{"compound": "MnInCl3", "space_group": "No. 148", "method": "r²SCAN+rVV10", "magnetization M [μB per atom]": 0.0}
{"compound": "NaSnSb", "space_group": "No. 156", "method": "DFT-r2SCAN", "magnetization M [μB per atom]": 0.0}
{"compound": "Na2Ca8O9", "space_group": "R-3m", "method": "DFT-r2SCAN", "magnetization M [μB per atom]": 0.0}
{"compound": "ScIn2", "space_group": "No. 65", "method": "DFT-r2SCAN", "magnetization M [μB per atom]": 0.0}
{"compound": "Ta3WNi4", "space_group": "No. 123", "method": "DFT-r2SCAN", "magnetization M [μB per atom]": 0.0}
{"compound": "Mn2RuGe", "space_group": "F-43m", "method": "DFT-r2SCAN", "magnetization M [μB per atom]": 0.0}
{"compound": "Cs10Cu9Br6Cl14", "space_group": "No. 44", "method": "DFT-r2SCAN", "remark": "the magnetic order is undecided", "magnetization M [μB per atom]": 0.0}
{"compound": "CsNaBe2O3", "space_group": "No. 2", "method": "r²SCAN+rVV10", "magnetization M [μB per atom]": 0.0}